DFT results

## Ca2Ni3CuSiGe (P3m1)
PBEsol results
DOS near EF (about ±0.2 eV): 0.512 states/eV per atom
Hill shear modulus: 43.88 GPa
E_VRH: 111.5 GPa
elastic modulus C11: 216.6 GPa
elastic modulus C12: 74.65 GPa
elastic modulus C13: 24.07 GPa